{"compound": "NaTiSe2", "space_group": "R-3m", "method": "GGA-PBEsol", "average volume per atom [Å³ per atom]": 20}